Calculated properties

Formula  Space group  Case  Method  Remark  Result
D019 Ti3Ga  P63/mmc  +1.5% biaxial strain in the (0001) plane, other dimensions held  PBEsol  -  wavenumber of the lowest-lying optical phonon at the Brillouin zone centre (negative if imaginary) 130.7 cm-1
Ge5Si  P3m1, no. 156  at a pressure of 0.5 GPa  GFN1-xTB (tight binding)  -  wavenumber of the lowest-lying optical phonon at the Brillouin zone centre (negative if imaginary) 47.69 cm-1
TiTaW2  P-3m1, no. 164  uniaxial strain ε = -1% along [11-20]  PBEsol  -  unit-cell edge length a 4.504 Å; c-axis length 11.05 Å; D_calc 15.42 g/cc; nearest-neighbor distance averaged over all atoms 2.709 Å; minimum first-shell coordination distance d_min of Ta 2.706 Å; first-shell Ta bond distance (max.) 3.187 Å
Fe2Co2Ni  R3m, no. 160  -  MEAM (force field)  -  elastic constant C44 56.63 GPa
W2SSe3  Pmn21  -2.25% biaxial strain in the (001) plane  LDA  doubtful  conduction-band effective mass 0.39 m₀
WMo2N3  C2/m  -  SevenNet-0 (machine-learned potential)  -  formation energy -0.41 eV/atom
Pt2Bi  P4/nmm  -0.5% biaxial strain in the (100) plane  PET-OMAD-S (machine-learned potential)  -  average volume per atom 19.2 Å³ per atom
BiNbSe4  P-6m2, no. 187  -  LDA  -  average volume per atom 23.8 Å³ per atom
Ta2Nb2C2TeS  Pmm2, no. 25  uniaxial strain ε = +2% along [010]  revPBE  -  average volume per atom 15.3 Å³ per atom
In4Se3S  P-3m1  P-3m1 order with 17% unlike pairs  PBE+D3(BJ)  -  energy difference ΔE with respect to the P3m1 ordered configuration 0.055 meV/atom; hole effective mass m_h* harmonically averaged over directions 0.145 m₀
Gd2Cu4Ge3Si  P4mm, no. 99  -  PBE+U  -  largest atomic spin magnetic moment 6.910 μ_B
GeSi2O6  C222, no. 21  under biaxial strain of +1.5% in the (001) plane  PBE  -  first-shell Ge bond distance (max.) 1.748 Å; lattice strain perpendicular to the (001) planes -1.875 %
SnHfS4  Cmmm, no. 65  -  PBE  doubtful: it includes the strain energy of another functional's geometry  formation energy -0.84 eV/atom
MgZn4O5  R3m, no. 160  -  PBEsol  -  conduction-band effective mass 0.17 m₀
C14 Laves phase TiFe2  P63/mmc, no. 194  uniaxial strain ε = +3% along [11-20]  MACE-MPA-0 (machine-learned potential)  -  strain energy E_s 6.458 meV/atom; tension-positive uniaxial stress 5.428 GPa
Ga2AsP  Cm  -  rSCAN  -  conduction-band effective mass 0.17 m₀